Simulation summary

Crystal	Symmetry	System	Theory	Remark	Result
ScSbS3	P21/m	interstitial S	the study of a defect in HSE06 (with r2SCAN+rVV10's lattice and size correction)	-	defect acceptor ionization energy EA − EV calculated with HSE06 0.82 eV; ionisation energy of the defect's deepest level with respect to the nearer band edge (HSE06) 0.47 eV
Ba2CrO5	C2/m	vanadium atom occupying a chromium lattice site	the study of a defect in HSE06 (with r2SCAN's lattice and size correction)	-	defect acceptor ionization energy EA − EV calculated with HSE06 1.06 eV; ionisation energy of the defect's deepest level with respect to the nearer band edge (HSE06) 1.06 eV
BiSb3Te6	R3m	Cr on Sb's site	the study of a defect in HSE06 (with r2SCAN+rVV10's lattice and size correction)	-	defect acceptor ionization energy EA − EV calculated with HSE06 0.30 eV; ionisation energy of the defect's deepest level with respect to the nearer band edge (HSE06) 0.24 eV
2H-SiC	P6_3mc	indium atom occupying a silicon lattice site	the study of a defect in HSE06 (on r2SCAN's structures)	-	defect acceptor ionization energy EA − EV calculated with HSE06 0.46 eV; ionisation energy of the defect's deepest level with respect to the nearer band edge (HSE06) 0.46 eV
Ba2PO3N	Pnma	fluorine atom occupying an oxygen lattice site	the study of a defect in HSE06 (with r2SCAN's lattice and size correction)	-	defect acceptor ionization energy EA − EV calculated with HSE06 2.99 eV; ionisation energy of the defect's deepest level with respect to the nearer band edge (HSE06) 1.90 eV; F donor level below the conduction band minimum (HSE06) 1.90 eV
TlScZrSe5	Cmcm	scandium-on-zirconium antisite defect	a hydrogen-like model (on r2SCAN+rVV10's band mass)	a hydrogen-like estimate	defect acceptor ionization energy EA − EV calculated with HSE06 0.02 eV; ionisation energy of the defect's deepest level with respect to the nearer band edge (HSE06) 0.02 eV
Lu3TaO7	C2221	Ge on Lu's site	the study of a defect in HSE06 (with r2SCAN's lattice and size correction)	-	defect acceptor ionization energy EA − EV calculated with HSE06 3.20 eV; ionisation energy of the defect's deepest level with respect to the nearer band edge (HSE06) 1.92 eV; Ge donor level below the conduction band minimum (HSE06) 1.92 eV
AgGaTe2	I-42d	antimony atom occupying a tellurium lattice site	the study of a defect in HSE06 (with r2SCAN+rVV10's lattice and size correction)	-	defect acceptor ionization energy EA − EV calculated with HSE06 0.40 eV; ionisation energy of the defect's deepest level with respect to the nearer band edge (HSE06) 0.40 eV
MgBeTe2	I-42d	iron atom occupying a magnesium lattice site	the study of a defect in HSE06 (with r2SCAN+rVV10's lattice and size correction)	-	defect acceptor ionization energy EA − EV calculated with HSE06 2.25 eV; ionisation energy of the defect's deepest level with respect to the nearer band edge (HSE06) 0.60 eV
TlHoTe2	R-3m	hydrogen in an interstitial position	a hydrogen-like model (on r2SCAN+rVV10's band mass)	a hydrogen-like estimate; 4f levels left out	defect acceptor ionization energy EA − EV calculated with HSE06 0.01 eV; ionisation energy of the defect's deepest level with respect to the nearer band edge (HSE06) 0.01 eV
ZrSnO3	R-3	lead atom occupying a tin lattice site	the study of a defect in HSE06 (with r2SCAN+rVV10's lattice and size correction)	-	defect acceptor ionization energy EA − EV calculated with HSE06 2.49 eV; ionisation energy of the defect's deepest level with respect to the nearer band edge (HSE06) 0.49 eV
Cs2(SH)I	P21/m	Cl on S's site	the study of a defect in HSE06 (with r2SCAN+rVV10's lattice and size correction)	-	defect acceptor ionization energy EA − EV calculated with HSE06 2.63 eV; ionisation energy of the defect's deepest level with respect to the nearer band edge (HSE06) 1.91 eV; impurity donor depth below the bottom of the conduction band with the HSE06 hybrid functional 1.91 eV
CuAsSe	Pbcn	arsenic vacancy	a hydrogen-like model (on r2SCAN's band mass)	a hydrogen-like estimate	defect acceptor ionization energy EA − EV calculated with HSE06 0.02 eV
SnGe4O9	C2	fluorine atom occupying an oxygen lattice site	the study of a defect in HSE06 (with r2SCAN's lattice and size correction)	-	defect acceptor ionization energy EA − EV calculated with HSE06 2.79 eV; ionisation energy of the defect's deepest level with respect to the nearer band edge (HSE06) 1.96 eV; impurity donor depth below the bottom of the conduction band with the HSE06 hybrid functional 1.96 eV
ordered CaZr0.25Ti0.75GeO5	P-1	arsenic atom occupying a germanium lattice site	the study of a defect in HSE06 (with r2SCAN's lattice and size correction)	-	defect acceptor ionization energy EA − EV calculated with HSE06 3.75 eV; ionisation energy of the defect's deepest level with respect to the nearer band edge (HSE06) 0.93 eV; As donor level below the conduction band minimum (HSE06) 0.93 eV
ordered BeSnAs1.5P0.5	C2	molybdenum atom occupying a tin lattice site	the study of a defect in HSE06 (with r2SCAN's lattice and size correction)	-	defect acceptor ionization energy EA − EV calculated with HSE06 1.08 eV; ionisation energy of the defect's deepest level with respect to the nearer band edge (HSE06) 0.29 eV
Mg2HgSe3	Cc	copper atom occupying a mercury lattice site	the study of a defect in HSE06 (with r2SCAN+rVV10's lattice and size correction)	-	defect acceptor ionization energy EA − EV calculated with HSE06 0.84 eV; ionisation energy of the defect's deepest level with respect to the nearer band edge (HSE06) 0.84 eV
Sr3B2S6	C2/c	chlorine atom occupying a sulfur lattice site	the study of a defect in HSE06 (with r2SCAN+rVV10's lattice and size correction)	-	defect acceptor ionization energy EA − EV calculated with HSE06 2.00 eV; ionisation energy of the defect's deepest level with respect to the nearer band edge (HSE06) 1.27 eV; impurity donor depth below the bottom of the conduction band with the HSE06 hybrid functional 1.27 eV
ZnBeTe2	P-4m2	F on Te's site	the study of a defect in HSE06 (with r2SCAN+rVV10's lattice and size correction)	-	defect acceptor ionization energy EA − EV calculated with HSE06 1.19 eV; ionisation energy of the defect's deepest level with respect to the nearer band edge (HSE06) 1.19 eV; F donor level below the conduction band minimum (HSE06) 1.31 eV
SnSiO3	P2/c	P on Si's site	the study of a defect in HSE06 (with r2SCAN's lattice and size correction)	-	defect acceptor ionization energy EA − EV calculated with HSE06 2.90 eV; ionisation energy of the defect's deepest level with respect to the nearer band edge (HSE06) 0.62 eV; P donor level below the conduction band minimum (HSE06) 0.62 eV
orthorhombic inverse perovskite Ca3GeO	Pnma	gallium atom occupying a calcium lattice site	a hydrogen-like model (on r2SCAN's band mass)	a hydrogen-like estimate	defect acceptor ionization energy EA − EV calculated with HSE06 0.00 eV; ionisation energy of the defect's deepest level with respect to the nearer band edge (HSE06) 0.00 eV
ordered BeGeAs1.5P0.5	C2	molybdenum atom occupying a germanium lattice site	the study of a defect in HSE06 (in r2SCAN's lattice)	-	defect acceptor ionization energy EA − EV calculated with HSE06 1.15 eV; ionisation energy of the defect's deepest level with respect to the nearer band edge (HSE06) 0.17 eV
monoclinic ZrO2	-	hydrogen in an interstitial position	the study of a defect in HSE06 (with r2SCAN's lattice and size correction)	-	defect acceptor ionization energy EA − EV calculated with HSE06 4.02 eV; ionisation energy of the defect's deepest level with respect to the nearer band edge (HSE06) 1.23 eV; HSE06 donor level of Hi below the conduction band minimum 1.23 eV; E_f(H_i⁺, EF = E_VBM) from HSE06 referenced to H2(g) -2.03 eV
Bi2I4O13	P2_12_12_1	fluorine atom occupying an oxygen lattice site	the study of a defect in HSE06 (with r2SCAN+rVV10's lattice and size correction)	-	defect acceptor ionization energy EA − EV calculated with HSE06 2.26 eV; ionisation energy of the defect's deepest level with respect to the nearer band edge (HSE06) 2.22 eV; impurity donor depth below the bottom of the conduction band with the HSE06 hybrid functional 2.22 eV
Na3ErV2O8	P21/c	F on O's site	the study of a defect in HSE06 (with r2SCAN's lattice and size correction)	4f levels left out	defect acceptor ionization energy EA − EV calculated with HSE06 4.34 eV; ionisation energy of the defect's deepest level with respect to the nearer band edge (HSE06) 2.17 eV; impurity donor depth below the bottom of the conduction band with the HSE06 hybrid functional 2.17 eV
γ-TeO2	-	fluorine atom occupying an oxygen lattice site	the study of a defect in HSE06 (on r2SCAN's structures)	-	defect acceptor ionization energy EA − EV calculated with HSE06 2.86 eV; ionisation energy of the defect's deepest level with respect to the nearer band edge (HSE06) 1.38 eV; impurity donor depth below the bottom of the conduction band with the HSE06 hybrid functional 1.38 eV
HfNCl	R-3m	interstitial H	the study of a defect in HSE06 (with r2SCAN+rVV10's lattice and size correction)	-	defect acceptor ionization energy EA − EV calculated with HSE06 2.22 eV; ionisation energy of the defect's deepest level with respect to the nearer band edge (HSE06) 0.99 eV; HSE06 donor level of Hi below the conduction band minimum 0.99 eV; E_f(H_i⁺, EF = E_VBM) from HSE06 referenced to H2(g) -0.33 eV
ordered Ba0.25Sr0.75TiO3	I4mm	arsenic atom occupying a titanium lattice site	the study of a defect in HSE06 (with r2SCAN's lattice and size correction)	-	defect acceptor ionization energy EA − EV calculated with HSE06 3.05 eV; ionisation energy of the defect's deepest level with respect to the nearer band edge (HSE06) 0.42 eV; As donor level below the conduction band minimum (HSE06) 0.42 eV
ordered ZnSn0.5Si0.5As2	I-4	vanadium atom occupying a tin lattice site	the study of a defect in HSE06 (with r2SCAN's lattice and size correction)	-	defect acceptor ionization energy EA − EV calculated with HSE06 0.17 eV; ionisation energy of the defect's deepest level with respect to the nearer band edge (HSE06) 0.17 eV
ordered CuGaTe1.5S0.5	C2	nitrogen in an interstitial position	the study of a defect in HSE06 (with r2SCAN+rVV10's lattice and size correction)	-	defect acceptor ionization energy EA − EV calculated with HSE06 0.83 eV; ionisation energy of the defect's deepest level with respect to the nearer band edge (HSE06) 0.72 eV
ordered W0.75Mo0.25Se2	P-6m2	germanium atom occupying a selenium lattice site	the study of a defect in HSE06 (with r2SCAN+rVV10's lattice and size correction)	-	defect acceptor ionization energy EA − EV calculated with HSE06 0.46 eV; ionisation energy of the defect's deepest level with respect to the nearer band edge (HSE06) 0.46 eV
ordered AlSb0.75As0.25	P-43m	iron atom occupying an aluminum lattice site	the study of a defect in HSE06 (in r2SCAN+rVV10's lattice)	-	defect acceptor ionization energy EA − EV calculated with HSE06 0.38 eV; ionisation energy of the defect's deepest level with respect to the nearer band edge (HSE06) 0.38 eV